Computed values

Formula	System	Functional	Remark	Base-10 logarithm of the reaction probability per incident gas molecule at 300 °C, if not blocked by the layer
HCOOH* → COOH* + H* on Ru(0001) with 1.3 hfac ligands per nm² preadsorbed	1.59 nm² cell, hfac: hexafluoroacetylacetonate	harmonic transition-state theory on rev-vdW-DF2	this method missed its lab check on clean surfaces' barriers; any barrier to entering the layer is left out	0.0
reaction Mo(CH2CHCH2)Cp(CO)2* → Mo(cyclo[CCHCHCHCH])(CH2CHCH2)(CO)2* + H* on Mo(110) precovered with 11.4 O per nm²	supercell area of 1.75 nm²	harmonic transition-state theory on optB88-vdW//rev-vdW-DF2	the same calculation in rev-vdW-DF2 missed its lab check on clean surfaces' barriers; the layer has a lower arrangement that the search missed; the layer rearranges into a higher form than its reference, and a lower one may exist; may be too fast, as any rise to the separated fragments isn't counted	-11.3
reaction Ir(cod)(Cp)* → Ir(Cp)* + cod* on Ir(111) precovered with 7.4 O per nm²	1.61 nm² cell, cod: 1,5-cyclooctadiene	harmonic transition-state theory on r²SCAN+rVV10//rev-vdW-DF2	the same calculation in rev-vdW-DF2 missed its lab check on clean surfaces' barriers; any barrier to entering the layer is left out; DFT didn't follow the whole path; may be too fast, as any rise to the separated fragments isn't counted	-2.9